r2SCAN+rVV10 shifted to the HSE06 gap predicts that orthorhombic ZrHI3 (space group Ima2, #46) has a refractive index along the a axis at 589 nm of 2.05, a refractive index n_b at 589 nm of 2.39 and an index of refraction along c at a wavelength of 589 nm of 2.17. r2SCAN+rVV10 shifted to the HSE06 gap gives monoclinic Rb3NpPu2S6 (space group C2/m, #12) a refractive index (589 nm, nearly ⊥ ab plane) of 2.21, a refractive index at 589 nm in a direction 37° from the b axis of 3.12 and a RI at 589 nm (vibration direction 37° from a) of 3.55. r2SCAN shifted to the HSE06 gap gives orthorhombic PbZrO3 a refractive index along the a axis at 589 nm of 2.39, a refractive index n_b at 589 nm of 2.42 and an index of refraction along c at a wavelength of 589 nm of 2.41. Measurements on PbZrO3 (Pbam) find a refractive index of 2.16 (at 589 nm, least principal value). r2SCAN+rVV10 shifted to the HSE06 gap predicts that Ba2AgGaSe5 (space group Cmc21) has a refractive index along the a axis at 589 nm of 2.61, a refractive index n_b at 589 nm of 2.71 and an index of refraction along c at a wavelength of 589 nm of 3.39. r2SCAN+rVV10 shifted to the HSE06 gap predicts that GaPSe3S (space group P1) has a refractive index n for 589 nm light polarised at 26° to the c axis of 2.67, a refractive index at 589 nm in a direction 35° from the b axis of 2.73 and a RI at 589 nm (vibration direction 21° from a) of 2.76. r2SCAN+U+rVV10 shifted to the HSE06 gap gives triclinic Fe2InBr6Cl2 (space group P1, #1) a refractive index at 589 nm in a direction 56° from the b axis of 2.11, a RI at 589 nm (vibration direction 26° from a) of 2.15 and a refractive index n for 589 nm light polarised at 20° to the c axis of 2.20. r2SCAN shifted to the HSE06 gap gives In(SH)S (space group Pmn21) a refractive index along the a axis at 589 nm of 2.72, a refractive index n_b at 589 nm of 2.87 and an index of refraction along c at a wavelength of 589 nm of 2.81. r2SCAN+rVV10 shifted to the HSE06 gap gives tetragonal Na2BiSbSe4 (space group I-4m2, #119) a real part of the refractive index at 589 nm with the electric field perpendicular to c of 3.56 and an index of refraction along c at a wavelength of 589 nm of 3.89. r2SCAN+rVV10 shifted to the HSE06 gap gives triclinic C14H12F2N6O2S (space group P-1, #2) a refractive index at 589 nm in a direction 41° from the b axis of 1.61, a RI at 589 nm (vibration direction 47° from a) of 1.86 and a refractive index n for 589 nm light polarised at 41° to the c axis of 1.92. r2SCAN+rVV10 shifted to the HSE06 gap gives trigonal RbHoCdBr6 (space group P-31c, #163) a real part of the refractive index at 589 nm with the electric field perpendicular to c of 1.83 and an index of refraction along c at a wavelength of 589 nm of 1.81. r2SCAN+rVV10 shifted to the HSE06 gap gives trigonal Rb2LiRuCl6 (space group P-3m1, #164) a real part of the refractive index at 589 nm with the electric field perpendicular to c of 1.97 and an index of refraction along c at a wavelength of 589 nm of 1.88. r2SCAN+rVV10 shifted to the HSE06 gap predicts that BOS (space group P1) has a refractive index n for 589 nm light polarised at 48° to the c axis of 1.72, a refractive index n for 589 nm light polarised at 55° to the c axis of 2.01 and a refractive index along the a axis at 589 nm of 2.58. r2SCAN+rVV10 shifted to the HSE06 gap gives orthorhombic Rb2PtBrCl3 (space group Amm2, #38) a refractive index along the a axis at 589 nm of 1.65, a refractive index n_b at 589 nm of 1.81 and an index of refraction along c at a wavelength of 589 nm of 1.85. r2SCAN shifted to the HSE06 gap gives rhombohedral Gd3ScO6 (space group R-3, #148) a real part of the refractive index at 589 nm with the electric field perpendicular to c of 2.00 and an index of refraction along c at a wavelength of 589 nm of 1.98. r2SCAN+U shifted to the HSE06 gap gives SrCa3Mn2O8 (space group P4mm) a real part of the refractive index at 589 nm with the electric field perpendicular to c of 2.33 and an index of refraction along c at a wavelength of 589 nm of 2.32. r2SCAN shifted to the HSE06 gap gives Sc2CrTeO8 (space group Cmmm) a refractive index along the a axis at 589 nm of 2.44, a refractive index n_b at 589 nm of 1.99 and an index of refraction along c at a wavelength of 589 nm of 2.21. r2SCAN shifted to the HSE06 gap gives NaPu(SO4)2 (space group I-4) a real part of the refractive index at 589 nm with the electric field perpendicular to c of 1.72 and an index of refraction along c at a wavelength of 589 nm of 1.71. r2SCAN+U shifted to the HSE06 gap gives monoclinic RbMnPaO5 (space group Cc, #9) a refractive index n for 589 nm light polarised at 9° to the c axis of 2.08, a refractive index n_b at 589 nm of 2.29 and a refractive index at 589 nm nearly normal to the bc plane of 2.31. r2SCAN+U+rVV10 shifted to the HSE06 gap predicts that monoclinic V(SO4)2 (space group C2/m, #12) has a refractive index n_b at 589 nm of 1.68, a RI at 589 nm (vibration direction 21° from a) of 2.05 and a refractive index n for 589 nm light polarised at 12° to the c axis of 2.16. r2SCAN+rVV10 shifted to the HSE06 gap gives CsTiSbO4 (space group P21/m) a RI at 589 nm (vibration direction 11° from a) of 1.92, a refractive index n_b at 589 nm of 2.00 and a refractive index n for 589 nm light polarised at 44° to the c axis of 2.04. r2SCAN+rVV10 shifted to the HSE06 gap gives trigonal Nb3SeBr3Cl4 (space group P3m1, #156) a real part of the refractive index at 589 nm with the electric field perpendicular to c of 2.40 and an index of refraction along c at a wavelength of 589 nm of 2.55. r2SCAN+rVV10 shifted to the HSE06 gap predicts that C14H12CdN8S2 (space group C2/c) has a refractive index n for 589 nm light polarised at 28° to the c axis of 1.72, a RI at 589 nm (vibration direction 36° from a) of 1.85 and a refractive index n_b at 589 nm of 1.94. r2SCAN shifted to the HSE06 gap gives orthorhombic Bi4NbO8Br (space group Pbcn, #60) a refractive index along the a axis at 589 nm of 2.49, a refractive index n_b at 589 nm of 2.45 and an index of refraction along c at a wavelength of 589 nm of 2.39. r2SCAN+rVV10 shifted to the HSE06 gap gives monoclinic CsUV3O11 (space group P2_1/c, #14) a refractive index at 589 nm nearly normal to the bc plane of 2.23, a refractive index n for 589 nm light polarised at 3° to the c axis of 2.30 and a refractive index n_b at 589 nm of 2.30.